With DFT-r2SCAN, we obtain for LiMgZnBeScSe5 (Pc) a volume per atom of 21 A^3/atom.

With DFT-r2SCAN, we obtain for Mg2Zn2TeS3 (P-4m2) an E_form of -1.2 eV per atom.

Calculations on rhodium titanium germanide (Rh2TiGe) (I4/mmm) with DFT-r2SCAN yield a volume per atom of 14 A^3/atom.

Calculations on neodymium iron oxide (Nd3Fe5O12) (Ia-3d) with r²SCAN+U (remark: 4f moments left out) yield a magnetic moment of 0.2 Bohr magnetons per atom.

With DFT-r2SCAN, we obtain for double perovskite Cs2NaScF6 a volume per atom of 17 A^3/atom.

With DFT-r2SCAN, we obtain for iridium zinc gallium silicide (Ir8Zn4GaSi3) (P1) an E_form of -0.5 eV per atom.

With DFT-r2SCAN, we obtain for the (011) surface of YFeB2 (Pnma) a surface energy σ of 2.0 J m⁻².

Calculations on K2Pt5Cu43 (P3) with DFT-r2SCAN yield a calculated VBM–CBM gap of 0.0 eV.

Calculations on indium gallium nitride (In15GaN16) (I-43m) with DFT-HSE06 yield a bandgap calculated with spin–orbit coupling (SOC) of 0.60 eV.

With DFT-HSE06, we obtain for Tl3AsO4 (P6_3) a calculated VBM–CBM gap of 3.5 eV.

Calculations on Hf3Os2Pb2 (I4/mmm) with DFT-r2SCAN yield a ρ_calc of 14.75 g/cm^3, a crystal binding energy relative to isolated atoms of 6.23 eV per atom and a density of states at the Fermi level of 0.699 per eV per atom.

Calculations on Ca3GeI2 (C2/m) with r²SCAN+rVV10 yield a ρ_calc of 3.78 g/cm^3, a formation energy ΔEcp relative to the most competing phases of 20 meV/atom and a crystal binding energy relative to isolated atoms of 3.56 eV per atom.

Calculations on NbCu3Po4 (P-43m) with r²SCAN+rVV10 yield a volume per atom of 27 A^3/atom.

With r²SCAN+U, we obtain for cobalt vanadium oxide (CoVO4) (I4_1md) a magnetic moment of 0.0 Bohr magnetons per atom.

Calculations on Ga2Si2O7 (P2_1/c) (carriers: electrons) with HSE06 with spin-orbit coupling where it matters, over all directions yield a me* of 0.41 mₑ.

Calculations on Tl3Y5O12 (R-3) (gap: HSE06, wavelength: 589, thickness: 500) with DFT-r2SCAN yield a calculated EP at the smallest direct gap of 0.30 eV.

With DFT-r2SCAN, we obtain for Ni5As4S2 (P-3m1) a ρ_calc of 6.71 g/cm^3, a formation energy ΔEcp relative to the most competing phases of 62 meV/atom, a crystal binding energy relative to isolated atoms of 4.00 eV per atom and a density of states at the Fermi level of 0.42 per eV per atom.

With RPBE, we obtain for the (0001) surface of Ac2Pd6Si (P-3m1) an Ead of O using RPBE of 0.85 eV, a RPBE adsorption energy of CO of -0.58 eV and an E_ads(O) − E_ads(CO) (RPBE) of 1.43 eV.

Calculations on the (11-20) surface of Al4AsP3 (P63mc) with r²SCAN+rVV10 yield a surface energy σ of 1.0 J m⁻².

With DFT-r2SCAN, we obtain for Ti8Pt8GaGe4Si3 (I-4m2) a shear modulus μ of 58 GPa and a Young's modulus E of 157 GPa.

With r²SCAN+rVV10, we obtain for the (01-12) surface plane of terbium yttrium antimonide (TbYSb2) (P-3m1) a surface energy σ of 1.1 J m⁻².

Calculations on intermetallic Ti5TaBi2 (P4/mmm) (face: (0 0 1)) with r²SCAN, with faces that a learned potential relaxed and DFT didn't yield a 5 nm particle formation energy from slabs optimized with a machine learning potential rather than DFT of 0.106 eV per atom.

With DFT-r2SCAN, we obtain for Ta35WN18 (P1) a volume per atom of 13 A^3/atom.

With r²SCAN+rVV10, we obtain for molybdenum mercury phosphide (MoHg7P13) (P-3) a volume per atom of 22 A^3/atom.